Calculated properties

[DD-PBE0 on HSE06 geometries] zincblende SiC, vanadium atom occupying a Si lattice site, 3C polytype, q = 0, S = 1/2, ≈D2d: N↑ − N↓ summed over all C atoms = -0.05 electrons, N↑ − N↓ summed over all Si atoms = 0.07 electrons, N↑ − N↓ summed over all V atoms = 0.98 electrons